Simulation summary

The (101) surface of SrZnIn3 (space group I4mm) was studied in r²SCAN, where its γ_surf equals 0.74 J m⁻². Al₂S₃ (space group R-3m, no. 166) was studied in r2SCAN+rVV10, where its modulus of elasticity in shear equals 27 GPa and its Young's modulus of elasticity equals 69 GPa.